Simulation summary

1. Fe5 Ni1 Pt4 (P4/mmm), -1.5% uniaxial strain along [001]: r2SCAN volume 13.4 Å³/atom
2. K2 Mn1 S2 (Ibam), +1.5% uniaxial strain along [100], other dimensions held: PBEsol electron effective mass 3.87 m_e